dehydrated a-SiO<sub>2</sub> (strained, exposed Si sites, 1.4 free OH nm⁻²), O atom (bonded to H and C; donating an H bond to O) of intact adsorbed EtCOOH, adsorbed at a surface density of 0.69 × 10¹⁴ per cm²
functional: r²SCAN+rVV10
remark: one small patch, and a learned potential made the glass; the surface is metastable, as it has a lower form; at best metastable, as a reacted form is lower
d(O–H): 1.09 Å
d(O–C): 1.27 Å
H···O distance as donor D in D–H···O: 1.34 Å
height above the topmost non-hydrogen atom of the adsorbate-free surface: 0.5 Å

low-density a-InGaZnO<sub>4</sub> (ρ = 5.53 g/cm³), O atom (neighbours Zn at 2.01 Å (which has 5 O), Zn at 2.05 Å (4 O), In at 2.16 Å (5 O), In at 2.16 Å (4 O); 3.52 Å from the defect) at an O vacancy (charge +1; the missing O was bonded to 3 In and 1 Zn; nearest metals In at 1.9 Å, Zn at 2.2 Å, In at 2.5 Å, In at 2.8 Å and In at 2.9 Å)
functional: LAK on r²SCAN geometries
remark: not checked against measurements; a learned potential made the glass; this form is never the stable one in HSE06
isotropic hyperfine interaction constant of the ¹⁷O nucleus: -85.0 MHz
oxygen-17 principal hyperfine parameter A of smallest magnitude: -73.0 MHz
intermediate-magnitude principal value of the ¹⁷O hyperfine tensor: -73.0 MHz
principal ¹⁷O hyperfine coupling constant of largest magnitude: -109 MHz